Simulation summary

## tetragonal La2MgP2 (101) (P4/mbm), 10.6 Å thin film
HSE12s results
remark: doubtful: the gap is so narrow that the bands may be crossed or inverted
theoretical band gap: 0.06 eV

## tetragonal CsBr2 (110) (I4/mmm), 3.4 Å thin film
r²SCAN results
surface formation energy: 0.10 J/m^2

## TaNb3W3Mo (R3m), neutral Nb-on-W antisite (next to 1 Mo, 4 Nb, 3 Ta and 6 W), 32-atom cell
HSE06 results
average DOS within approximately ±0.4 eV of the Fermi level: 0.682 states/eV per atom

## cinnabar CdTe (P3121), Se substituting for Te, 1 in 12
HSE06 results
theoretical maximum gap around the Fermi energy: 0.948 eV
theoretical gap between the highest occupied and lowest unoccupied levels: 0.948 eV
experimental value: undoped CdTe (zinc blende, F-43m): band gap = 1.5 eV

## RhNaRb2Br6, (10-10) film, ≈13-Å-thick layer with the outermost Rb substituted by Cs, indices in the ordered crystal's lattice basis
MGGAC results
theoretical band gap: 2.56 eV

## L12 MnNi3 (Pm-3m), Mo substituting for Mn, 1 in 8
r²SCAN results
unit cell dimension a: 3.556 Å
average nearest-neighbor distance at the 12-coordinate dopant site: 2.512 Å
volumetric strain based on volume per atom: 0.688 %

## Mg3CdZn2S6 (Cm), neutral Mg vacancy (site 2 of 3), 36-atom cell
PBEsol results
remark: doubtful: the moment doesn't fit the electron count, so bands are partly filled on this k-mesh
total spin magnetic moment of the cell: 1.872 μB
highest spin magnetic moment among all atomic sites: 0.235 μB

## tetragonal CuCoTi6 (I4/mmm)
HSE06 results
remark: doubtful: it includes the strain energy of another functional's geometry
ΔEf: -0.02 eV per atom

## PtAu4 (I4/m), neutral Au vacancy, 30-atom cell
r²SCAN results
average outward breathing displacement of the defect's nearest neighbours: -0.054 Å
maximum host-atom displacement: 0.124 Å

## monoclinic Tl2ScSbTe4 (P2/m), Pb on the Sb site (Pb_Sb), 1/4 substitution
HSE06 results
theoretical maximum gap around the Fermi energy: 0.620 eV
theoretical gap between the highest occupied and lowest unoccupied levels: 0.000 eV

## monoclinic potassium dithiomolybdate (K2MoO2S2) (C2/c), (001) facet, 8.2 Å thin film
WC results
electron affinity χ: 3.21 eV

## RuNiCuAl2 (I4mm), (100) surface, 5.9 Å film
PBEsol results
surface formation energy: 2.56 J/m^2

## tetragonal AlGa4Zn3Ca2 (P-4m2), Ge on the Al site (Ge_Al), 1/4 substitution
PBEsol results
average DOS within approximately ±0.4 eV of the Fermi level: 0.295 states/eV per atom

## monoclinic CoZr2Ge (010) (P21/m), 11.2 Å thin film
HSE06 results
theoretical band gap: 0.00 eV

## tetragonal Zn2AgHf2 (P4/mbm), neutral interstitial N (N_i), relative to the pure elements, supercell of 30 atoms
r2SCAN+SOC results
remark: doubtful: it includes the strain energy of another functional's geometry
E_f: -2.03 eV

## CuZn2AlTe4 (I-42m), Pb substituting for Al, 1 in 5
LDA results
remark: doubtful: the k-mesh, or the interpolation on it, may be too coarse
total spin magnetic moment of the cell: 0.211 μB
highest spin magnetic moment among all atomic sites: 0.038 μB